Computed values

LiCaBO3 (No. 61) was studied in r2SCAN shifted to the HSE06 gap, where its long-wavelength refractive index equals 1.67, its ε_inf equals 2.80, its refractive index at a wavelength of 589 nm equals 1.69, its long-wavelength birefringence equals 0.049, its birefringence value (Δn) at λ = 589 nm equals 0.051 and its Abbe number equals 65.

Within r2SCAN meta-GGA, AcNpO4 (C2/c) is found to have a formation energy of -3.6 eV atom⁻¹.

Rb3KPd2As2 (No. 6) was studied in r2SCAN+rVV10, where its formation energy equals -0.5 eV atom⁻¹.

Within r2SCAN meta-GGA, Rb2HfW3O12 (No. 166) is found to have a Rb 4p electron count per atom (filled states) of 6.0, a VBM-referenced center of mass of the occupied Rb 4p partial DOS of -9.07 eV, a Hf 5d electron count per atom (filled states) of 1.7, a VBM-referenced center of mass of the occupied Hf 5d partial DOS of -2.76 eV, a W 5d electron count per atom (filled states) of 3.0 and a VBM-referenced center of mass of the occupied W 5d partial DOS of -4.13 eV.

Within r2SCAN+U, BaCa2CuF8 (No. 2) is found to have a mean Bader charge on barium atoms of 1.72 e, a mean Bader charge on calcium atoms of 1.70 e, a mean Bader charge on copper atoms of 1.40 e and a mean Bader charge on fluorine atoms of -0.81 e.

Within r2SCAN meta-GGA, MgPt7 (No. 225) is found to have a NN Mg–Pt separation of 2.78 angstrom and a Pt–Pt nearest-neighbor distance of 2.78 angstrom.

SrAcCrO4 (No. 107) was studied in r2SCAN+U, where its formation energy equals -3.2 eV atom⁻¹.

Within r2SCAN+U, NiNbO4 (I41md) is found to have an electric field gradient Vzz at Ni of -3.32 ×10²¹ V/m², a quadrupole asymmetry parameter for nickel of 0.38, an absolute value of eQV_zz/h at the nickel nucleus of 13.0 MHz, a max. NQR freq. (Ni) of 6.65 MHz, an electric field gradient Vzz at Nb of -8.99 ×10²¹ V/m² and a quadrupole asymmetry parameter for niobium of 0.25.